r2SCAN+rVV10 run on gaseous bis(cyclopentadienyl)dimethyltitanium (TiCp2Me2), C atom (bonded to 3 H and Ti; one of 2 alike), in the isolated-molecule limit finished: bond length d(C-H) = 1.09 Å, bond length d(C-Ti) = 2.16 Å
r2SCAN+rVV10 on r2SCAN geometries run on an extra Al atom in amorphous SiOCN with 11% H, charge +3, Fermi level at mid-gap, mean over cells' lowest sites (remark: not checked against measurements; the glass is a bond-switching model; the glass settled further in some cells) finished: solution energy with bulk aluminum as the reference state = 4.29 eV, insertion energy relative to an isolated Al atom = 0.55 eV
r2SCAN-D4/SMD//B3LYP-D4 run on HF2⁻-induced rupture of the Si–Si bond in the model SiGe cluster Si(GeH3)(SiH3)(OH)-SiH3 in water, 3 additional explicit H₂O, etchant at 1 mol L⁻¹, associative reaction path (remark: this method missed its lab check; the change with temperature is unreliable; rough, as its top isn't a saddle) finished: log10 k (Eyring, per bond, k in s⁻¹, 80 °C, 1 M etchant) = 0.8
HSE06 + transition-state theory with a kT/h prefactor run on threefold-coordinated Ge with two Si and one Ge neighbours and an unpaired dangling bond, near SiO2 on relaxed Si0.25Ge0.75(001), 0.9 Å into the Si0.25Ge0.75 from interface 1, total charge +1, reaction: Ge-H + H on an anion → bare Ge + H2 (remark: one path at one site in one model; the reactants have a lower arrangement; this method missed its lab check) finished: log10(k_f/s⁻¹) with zero-point energy correction at 125 °C = 10.5, log10(k_f/s⁻¹) with zero-point energy correction at 400 °C = 11.7
PBE0-D3(BJ) run on gaseous CoHCl finished: dipole moment μ = 1.61 D, energy of the highest occupied molecular orbital = -8.57 eV, calculated E_LUMO − E_HOMO = 4.65 eV, zero point energy = 17.3 kJ/mol, standard absolute molar entropy, 298 K = 258 J/(mol K), ω of the strongest IR band (harmonic) = 1885 cm^-1
DFT-r2SCAN run on amorphous In-Ga-Zn-O (In:Ga:Zn = 1:3:6), O atom (bonded to 1 In and 3 Zn; 2.99 Å from the defect) at an O vacancy holding one H (charge -1; as H on metal; the missing O was bonded to 1 Ga and 3 Zn; nearest metals Zn at 1.4 Å, Zn at 1.4 Å, Zn at 1.6 Å, Zn at 3.4 Å and Zn at 3.4 Å) (remark: such values missed their lab check; a learned potential made the glass; metals trap two of the electrons, and in HSE06 such forms are almost never as stable as charge +1; the sign means little, as η is near 1) finished: ¹⁷O quadrupole coupling constant (C_Q) = -1.93 MHz, electric-field-gradient (EFG) asymmetry η = 0.98
scalar-relativistic MP2 run on isolated neutral C–F diatomic system, lowest-energy state found, with respect to the isolated atoms (remark: not checked against measurements) finished: E_int at R = 0.6 Å = 72.90 eV, E_int at R = 0.7 Å = 33.66 eV, E_int at R = 0.8 Å = 13.53 eV, E_int at R = 0.9 Å = 2.914 eV, E_int at R = 1 Å = -2.380 eV, E_int at R = 1.1 Å = -4.812 eV
DFT-r2SCAN run on MoSi2 (space group I4/mmm), in the C11b form finished: Bader charge of Mo (on the site beside 10 Si) = 0.10 e, Bader charge of Si (on the site beside 5 Si and 5 Mo) = -0.05 e